We ran r²SCAN on r²SCAN+rVV10 geometries on an isolated slab with 2 metal-atom layers built from bulk ferroelectric Pca21 HfO₂ in the (111) orientation (polar axis along c, 4 O per surface replaced by 2 F each, per 45 Å² cell) (remark: not checked against measurements; it may have no barrier to the lower form; only metastable) and found that its vacuum level difference between the polar faces (positive minus negative) is -0.41 eV.